## BiSbS3 [Pnma]
r²SCAN+rVV10 results
per-axis rms displacement of Bi atoms from equilibrium at 0 K: 0.038 Å
per-axis rms displacement of Sb atoms from equilibrium at 0 K: 0.044 Å
per-axis rms displacement of S atoms from equilibrium at 0 K: 0.055 Å

## SrPO3F [P2_1/c, #14]
DFT (r2SCAN) results
per-axis rms displacement of Sr atoms from equilibrium at 0 K: 0.041 Å
per-axis rms displacement of P atoms from equilibrium at 0 K: 0.043 Å
per-axis rms displacement of O atoms from equilibrium at 0 K: 0.063 Å
per-axis rms displacement of F atoms from equilibrium at 0 K: 0.065 Å

## Ca2NCl [R-3m, #166]
DFT (r2SCAN) results
per-axis rms displacement of Ca atoms from equilibrium at 0 K: 0.048 Å
per-axis rms displacement of N atoms from equilibrium at 0 K: 0.060 Å
per-axis rms displacement of Cl atoms from equilibrium at 0 K: 0.056 Å

## Ba3Se4I2 [C2/c, #15]
r²SCAN+rVV10 results
per-axis rms displacement of Ba atoms from equilibrium at 0 K: 0.043 Å
per-axis rms displacement of Se atoms from equilibrium at 0 K: 0.048 Å
per-axis rms displacement of I atoms from equilibrium at 0 K: 0.050 Å

## CrSe2 [P-3m1]
r²SCAN+rVV10 results
per-axis rms displacement of Cr atoms from equilibrium at 0 K: 0.049 Å
per-axis rms displacement of Se atoms from equilibrium at 0 K: 0.044 Å

## Ba3Bi(BO3)3 [R-3]
DFT (r2SCAN) results
per-axis rms displacement of Ba atoms from equilibrium at 0 K: 0.038 Å
per-axis rms displacement of Bi atoms from equilibrium at 0 K: 0.033 Å
per-axis rms displacement of B atoms from equilibrium at 0 K: 0.056 Å
per-axis rms displacement of O atoms from equilibrium at 0 K: 0.067 Å

## sillimanite (Al2SiO5)
DFT (r2SCAN) results
per-axis rms displacement of Al atoms from equilibrium at 0 K: 0.042 Å
per-axis rms displacement of Si atoms from equilibrium at 0 K: 0.039 Å
per-axis rms displacement of O atoms from equilibrium at 0 K: 0.053 Å

## Nd4MnOSe6 [P63mc]
DFT (r2SCAN) results
per-axis rms displacement of Nd atoms from equilibrium at 0 K: 0.039 Å
per-axis rms displacement of Mn atoms from equilibrium at 0 K: 0.053 Å
per-axis rms displacement of O atoms from equilibrium at 0 K: 0.056 Å
per-axis rms displacement of Se atoms from equilibrium at 0 K: 0.044 Å

## Ag2BeSiTe4 [I-4]
r²SCAN+rVV10 results
per-axis rms displacement of Ag atoms from equilibrium at 0 K: 0.052 Å
per-axis rms displacement of Be atoms from equilibrium at 0 K: 0.073 Å
per-axis rms displacement of Si atoms from equilibrium at 0 K: 0.051 Å
per-axis rms displacement of Te atoms from equilibrium at 0 K: 0.041 Å

## Sr2MgSb2 [Cmc21]
r²SCAN+rVV10 results
per-axis rms displacement of Sr atoms from equilibrium at 0 K: 0.047 Å
per-axis rms displacement of Mg atoms from equilibrium at 0 K: 0.061 Å
per-axis rms displacement of Sb atoms from equilibrium at 0 K: 0.041 Å

## CuScZrSe4 [Imma, #74]
DFT (r2SCAN) results
per-axis rms displacement of Cu atoms from equilibrium at 0 K: 0.050 Å
per-axis rms displacement of Sc atoms from equilibrium at 0 K: 0.048 Å
per-axis rms displacement of Zr atoms from equilibrium at 0 K: 0.041 Å
per-axis rms displacement of Se atoms from equilibrium at 0 K: 0.042 Å

## Y2CuB4O10 [P21/c]
DFT (r2SCAN) results
per-axis rms displacement of Y atoms from equilibrium at 0 K: 0.034 Å
per-axis rms displacement of Cu atoms from equilibrium at 0 K: 0.039 Å
per-axis rms displacement of B atoms from equilibrium at 0 K: 0.049 Å
per-axis rms displacement of O atoms from equilibrium at 0 K: 0.050 Å

## K3PS4 [Pnma, #62]
r²SCAN+rVV10 results
per-axis rms displacement of K atoms from equilibrium at 0 K: 0.068 Å
per-axis rms displacement of P atoms from equilibrium at 0 K: 0.050 Å
per-axis rms displacement of S atoms from equilibrium at 0 K: 0.062 Å

## Sr2FeCrAsO3 [P4/nmm, #129]
DFT (r2SCAN) results
per-axis rms displacement of Sr atoms from equilibrium at 0 K: 0.039 Å
per-axis rms displacement of Fe atoms from equilibrium at 0 K: 0.043 Å
per-axis rms displacement of Cr atoms from equilibrium at 0 K: 0.037 Å
per-axis rms displacement of As atoms from equilibrium at 0 K: 0.040 Å
per-axis rms displacement of O atoms from equilibrium at 0 K: 0.059 Å

## SrGe2P2 [P4_2mc, #105]
DFT (r2SCAN) results
per-axis rms displacement of Sr atoms from equilibrium at 0 K: 0.050 Å
per-axis rms displacement of Ge atoms from equilibrium at 0 K: 0.041 Å
per-axis rms displacement of P atoms from equilibrium at 0 K: 0.054 Å

## Cu2HgSnS4 [Pmn2_1, #31]
DFT (r2SCAN) results
per-axis rms displacement of Cu atoms from equilibrium at 0 K: 0.054 Å
per-axis rms displacement of Hg atoms from equilibrium at 0 K: 0.044 Å
per-axis rms displacement of Sn atoms from equilibrium at 0 K: 0.039 Å
per-axis rms displacement of S atoms from equilibrium at 0 K: 0.052 Å